At the DFT-r2SCAN level, Ba2In2Sn7 [C2/m] shows a reflectance (450 nm) of 60 %, a reflectance (550 nm) of 58 %, a reflectance (633 nm) of 59 % and a reflectance (650 nm) of 59 %.
At the DFT-r2SCAN level, LaY₂Co₄Ga₂ [C2/m] shows a nearest neighbours (Co–Co) of 2.36 Å, a nearest neighbours (Co–Ga) of 2.45 Å, a nearest neighbours (La–Co) of 2.68 Å and a nearest neighbours (Y–Co) of 2.94 Å.
According to DFT-r2SCAN, Ca3IrN3 [P63/m] has a wavelength (dip in reflectance) of 460 nm and a reflectance (dip in reflectance) of 19 %.
According to r2SCAN+rVV10, CsRb₂AsCl₆ [P2₁/c] has a formation energy of -1.73 eV/atom.
According to DFT-r2SCAN, CoNi₂ [C2/m] has a nearest neighbours (Co–Co) of 2.44 Å and a nearest neighbours (Ni–Ni) of 2.44 Å.
At the DFT-r2SCAN level, La6Cu5Al [Cmmm] shows a unscreened plasma energy of free electrons of 3.58 eV, a least unscreened plasma energy over polarisations of 3.52 eV, a lowest plasmon of 11.36 eV, a plasmonic quality −ε1/ε2 at 633 nm of 0.20, a sunlight absorbed by an opaque piece of 40 % and a daylight through a 10 nm film of 27 %.
According to r2SCAN+SOC, Rb₂TlTaO₄ [I4̄] has a valence spin splitting of 79 meV and a conduction spin splitting of 0.00 meV.
According to r2SCAN+rVV10, C₁₄H₁₁NO₄S [P1̄] has a field gradient Vzz (N) of 5.61 ×10²¹ V/m², a field gradient's asymmetry (N) of 0.79, a quadrupole coupling size (N) of 2.77 MHz, a highest NQR line (N) of 2.62 MHz, a field gradient Vzz (S) of 3.40 ×10²¹ V/m² and a field gradient's asymmetry (S) of 0.04.
At the DFT-r2SCAN level, PbBiO(PO4) [P-1] shows a bulk over shear modulus of 1.69, a longitudinal sound speed of 3.35 km/s, a transverse sound speed of 1.93 km/s, a mean sound speed of 2.14 km/s, a Debye temperature of 257 K and a minimum lattice thermal conductivity of 0.65 W/(m K).
At the DFT-r2SCAN level, Nb₁₄WPt [Cmmm] shows a mean Bader charge (Nb) of 0.19 e, a mean Bader charge (W) of -0.80 e and a mean Bader charge (Pt) of -1.80 e.
According to DFT-r2SCAN, Pu₆P₅Cl [C2/m] has a field gradient Vzz (Cl) of 0.21 ×10²¹ V/m², a field gradient's asymmetry (Cl) of 0.83, a quadrupole coupling size (Cl) of 0.409 MHz and a highest NQR line (Cl) of 0.227 MHz.
According to r2SCAN+rVV10, Ag₂SnTeSe₂ [Cmc2₁] has a gap slope with pressure of 24.6 meV/GPa, a calculated gap slope with log volume of -1.16 eV, a calculated least direct gap slope with log volume of -0.97 eV and a hydrostatic bulk modulus of 47.2 GPa.